DFT results

gas-phase dissociative ionization e⁻ + W(O)Et4 → W(O)Et3 + C2H5⁺ + 2 e⁻; ωB97M-V//ωB97X-D3(BJ) (remark: not checked against measurements); thermochemical reaction threshold ΔE(0 K) 9.74 eV